Ge1 Si1 Ti1 (C2/c) ((001)-plane biaxial strain: +1.6%) was studied in BLYP, where its density of states within about 0.2 eV of the Fermi energy equals 0.382 states/eV per atom, its energy relative to the unstrained structure equals 4.564 meV atom⁻¹ and its mean in-plane stress (negative in compression) equals 2.611 GPa. A sheet of NbWS2Se2 was studied in r2SCAN+rVV10, where its density of states within about 0.2 eV of the Fermi energy equals 0.565 states/eV per atom. In1 Nb1 S4 (R-3m) was studied in DFT-LDA, where its density of states within about 0.2 eV of the Fermi energy equals 0.485 states/eV per atom, its Hill shear modulus equals 36.58 GPa, its VRH Young's modulus equals 96.69 GPa, its C$_{11}$ equals 165.4 GPa, its C$_{12}$ equals 54.80 GPa and its C$_{13}$ equals 65.20 GPa. Cd3 Ga5 (Pmm2) was studied in GGA-PBEsol, where its density of states within about 0.2 eV of the Fermi energy equals 0.358 states/eV per atom. NiCuAl4 (P4/mmm) was studied in GGA-PBE, where its density of states within about 0.2 eV of the Fermi energy equals 0.361 states/eV per atom. Mo1 N2 Zr1 (P-6m2) was studied in DFT-LDA, where its density of states within about 0.2 eV of the Fermi energy equals 0.526 states/eV per atom and its mean Fermi velocity ⟨v$_F$⟩ equals 2.700 10⁵ m/s. Within GGA-PBE, NaMoC3 (Pm-3m) is found to have a density of states within about 0.2 eV of the Fermi energy of 0.683 states/eV per atom. Cu3 Rh1 (Cmme) (pressure: 6 GPa) was studied in GGA-PBEsol, where its density of states within about 0.2 eV of the Fermi energy equals 0.698 states/eV per atom.